PET-OMat-S (machine-learned potential) gives AlBNP [P3m1, no. 156] (+1% biaxial strain parallel to (0001)) a lowest optical phonon at the zone centre (negative if imaginary) of 168.9 cm⁻¹.

rigid-ion Morse (force field) predicts that GeO6Si2 [C2, no. 5] (+2.25% equibiaxial strain in (001), other strain components zero) has an energy relative to the unstrained cell of 3.035 meV/atom and a mean in-plane stress, positive in tension of 1.513 GPa.